GGA-PBEsol predicts that AgGaKFrCl₆ in F-43m, no. 216 has a ΔHf of -1.4 eV/atom.

HSE gives CdAg₂GeSe₃Te in Cm, no. 8 a ΔHf of -0.4 eV/atom.

HSE gives LiVRhTl in F-43m a ΔHf of -0.1 eV/atom.

r2SCAN+rVV10 gives C₄H₆Te₄ in P2₁/c, no. 14 a ΔHf of 0.2 eV/atom.

TPSS predicts that MoV₂CrN₄ in P3m1, no. 156 (P3m1 order with 4% unlike pairs) (remark: doubtful: it includes the strain energy of another functional's geometry) has a ΔHf of -0.8 eV/atom.

HSE gives NiHf₆As₂ in P-62m, no. 189 a ΔHf of -0.7 eV/atom.

GGA-PBEsol gives AlTa3C4 in C2/m a ΔHf of -0.4 eV/atom.

DFT-LDA predicts that Mg4IrCu3 in P4/mmm (remark: doubtful: it includes the strain energy of another functional's geometry) has a ΔHf of -0.1 eV/atom.

GGA-PBEsol gives AuBSe₂ in I-42d, no. 122 a ΔHf of 0.1 eV/atom.

HSE predicts that Si₄Se₅O in C2/m, no. 12 (remark: doubtful: it includes the strain energy of another functional's geometry) has a ΔHf of -0.1 eV/atom.

PET-MAD-S 1.6 (machine-learned potential) gives Zr5Zn4Al in P4/mmm a ΔHf of -0.4 eV/atom.

GGA-PBEsol gives InB₆N₄Sb₃ in Imm2, no. 44 a ΔHf of 0.5 eV/atom.